- Ta2O5 (space group Pmmn), +2% biaxial strain in the (100) plane, other dimensions held: DFT (PBE) average nearest-neighbor distance ⟨d$_{NN}$⟩ 1.914 Å, shortest center-to-vertex distance in the O coordination polyhedron 1.855 Å, longest O–neighbour distance in the first coordination sphere 2.275 Å